Calculated properties

At the SG4 level, a (100)-oriented YCoGe2 surface (space group Cmcm, no. 63) (6.1 Å thin film) shows a D(E) averaged from about 0.2 eV below to about 0.2 eV above E_F of 0.783 states/eV per atom. At the vdW-DF3-opt2 level, Ir4Ni (space group I4/m, no. 87) shows a D(E) averaged from about 0.2 eV below to about 0.2 eV above E_F of 1.247 states/eV per atom. At the HSE06 level, a (110) film of Fe5CoNi4 (~8 Å slab cut parallel to {310} of the tetragonal parent structure, with Mn occupying the outermost Fe sites) (remark: doubtful: the cells may be in different spin or electronic states, so their differences needn't come from the stated change) shows a D(E) averaged from about 0.2 eV below to about 0.2 eV above E_F of 0.219 states/eV per atom and a spin polarisation of the electronic states near the Fermi level of -11.45 %. At the GAM level, the (0001) surface of PdNi2Sn4 (space group R-3m) (8.9 Å film) shows a D(E) averaged from about 0.2 eV below to about 0.2 eV above E_F of 0.640 states/eV per atom. According to HSE06, HfZrCSi (space group P4/mmm) has a D(E) averaged from about 0.2 eV below to about 0.2 eV above E_F of 0.120 states/eV per atom. According to HSE06, a (010)-oriented dinickel silicide surface (space group Pmmn, no. 59) (7.5 Å thin film) has a D(E) averaged from about 0.2 eV below to about 0.2 eV above E_F of 0.322 states/eV per atom. At the AM05 level, a (11-20)-oriented MgLaAu2Zn2 surface (space group P-3m1, no. 164) (4.5 Å thin film) shows a D(E) averaged from about 0.2 eV below to about 0.2 eV above E_F of 0.718 states/eV per atom. According to r²SCAN+D3(BJ), a (010)-oriented Y2Rh2Zn surface (space group Immm, no. 71) (8.7 Å thin film) has a D(E) averaged from about 0.2 eV below to about 0.2 eV above E_F of 0.520 states/eV per atom. At the TASK level, the (110) surface of Mo2RhNi (space group Pmmm) (4.4 Å film) shows a D(E) averaged from about 0.2 eV below to about 0.2 eV above E_F of 0.869 states/eV per atom. At the r²SCAN+SOC level, a (001)-oriented BaPd4B surface (space group Pnma, no. 62) (6.0 Å thin film) shows a D(E) averaged from about 0.2 eV below to about 0.2 eV above E_F of 0.324 states/eV per atom. At the HISS level, a (110)-oriented Pd4Au5 surface (space group I4/mmm, no. 139) (12.0 Å thin film) shows a D(E) averaged from about 0.2 eV below to about 0.2 eV above E_F of 0.249 states/eV per atom. According to r²SCAN, a (001)-oriented PtPd4Cu4 surface (space group I4/mmm, no. 139) (7.4 Å thin film) (remark: doubtful) has a D(E) averaged from about 0.2 eV below to about 0.2 eV above E_F of 0.729 states/eV per atom. According to MS-PBEl, a (010)-oriented AlCu surface (space group P21/m, no. 11) (6.0 Å thin film) has a D(E) averaged from about 0.2 eV below to about 0.2 eV above E_F of 0.436 states/eV per atom. At the r²SCAN level, a (111)-oriented Pd2P surface (space group Fm-3m, no. 225) (19.6 Å thin film) shows a D(E) averaged from about 0.2 eV below to about 0.2 eV above E_F of 0.612 states/eV per atom. According to LDA, UCoSn (space group P-62m, no. 189) has a D(E) averaged from about 0.2 eV below to about 0.2 eV above E_F of 1.866 states/eV per atom, a spin polarisation of the electronic states near the Fermi level of 74.24 % and a maximum atom-resolved spin moment of 1.688 μB. At the PBEsol level, a (0001) film of V3Ru2Fe2 (around 12 Å in thickness, indices relative to the ordered structure's axes, outermost Fe exchanged for Ni) shows a D(E) averaged from about 0.2 eV below to about 0.2 eV above E_F of 0.872 states/eV per atom, a spin polarisation of the electronic states near the Fermi level of 13.10 % and a maximum atom-resolved spin moment of 1.242 μB. According to vdW-DF3-opt1, a (101)-oriented Hf2NiZnN surface (space group P4/nmm, no. 129) (13.0 Å thin film) has a D(E) averaged from about 0.2 eV below to about 0.2 eV above E_F of 0.557 states/eV per atom. According to optB86b-vdW, a (110)-oriented MgRuNiGa surface (space group F-43m, no. 216) (4.2 Å thin film) has a D(E) averaged from about 0.2 eV below to about 0.2 eV above E_F of 1.284 states/eV per atom. According to r²SCAN, a (10-10)-oriented MgScNi surface (space group P-62m, no. 189) (6.1 Å thin film) has a D(E) averaged from about 0.2 eV below to about 0.2 eV above E_F of 0.829 states/eV per atom. At the SOGGA level, a (001)-oriented rock salt scandium monoarsenide surface (8.1 Å thin film) shows a D(E) averaged from about 0.2 eV below to about 0.2 eV above E_F of 0.151 states/eV per atom. At the HSE06 level, a (010) film of Hf4O (about 14 Å thick) shows a D(E) averaged from about 0.2 eV below to about 0.2 eV above E_F of 0.531 states/eV per atom. At the PBEsol level, FeCo4 (space group P-3m1, no. 164) shows a D(E) averaged from about 0.2 eV below to about 0.2 eV above E_F of 1.036 states/eV per atom, a spin polarisation of the electronic states near the Fermi level of -40.95 %, an isotropic shear modulus μ (Hill approximation) of 83.00 GPa, a modulus of elasticity (Hill average) of 220.1 GPa, a stiffness matrix element C11 of 351.4 GPa and a stiffness matrix element C12 of 196.2 GPa. According to r²SCAN, a (10-11)-oriented Ca5Pb3 surface (space group P63/mcm, no. 193) (7.8 Å thin film) has a D(E) averaged from about 0.2 eV below to about 0.2 eV above E_F of 0.641 states/eV per atom. According to r²SCAN+D3(BJ)-ATM, the (100) surface of NbSiC2 (space group Pmn21) (4.8 Å film) has a D(E) averaged from about 0.2 eV below to about 0.2 eV above E_F of 0.210 states/eV per atom.